Calculated properties

According to TM, neutral antisite palladium on the tin sublattice (Pd_Sn) in SnPdLa in P31m (27 atoms/cell) has an average DOS within approximately ±0.4 eV of the Fermi level of 0.508 states/eV per atom.

At the HSEsol level, ZnMoZrHf in F-43m shows an average DOS within approximately ±0.4 eV of the Fermi level of 0.637 states/eV per atom.

At the DFT-r2SCAN level, a neutral H interstitial in ZrTi2VN4 in F222 (32-atom cell) shows an average DOS within approximately ±0.4 eV of the Fermi level of 0.361 states/eV per atom, a degree of spin polarisation around E_F of 4.45 %, a total magnetization of the cell of 0.254 μ_B and a maximum local spin moment of 1.825 μ_B.

According to r2SCAN-L, AgPd8Te2 in C2/m has an average DOS within approximately ±0.4 eV of the Fermi level of 0.525 states/eV per atom.

At the r2SCAN-L level, a neutral P vacancy in BaPdP in P213 (24-atom cell) shows an average DOS within approximately ±0.4 eV of the Fermi level of 0.463 states/eV per atom.

At the mBEEF level, Pd4Sc5Si6 in C2/m shows an average DOS within approximately ±0.4 eV of the Fermi level of 0.294 states/eV per atom.

According to DFT-r2SCAN, neutral antisite arsenic on the antimony sublattice (As_Sb) in La6Sb2AsTe3 in P-1 (36 atoms/cell) has an average DOS within approximately ±0.4 eV of the Fermi level of 0.444 states/eV per atom.

According to DFT-HSE06, P substituting for Ti in CaTi2O4 in Cmcm (8.33% P) has an average DOS within approximately ±0.4 eV of the Fermi level of 0.107 states/eV per atom.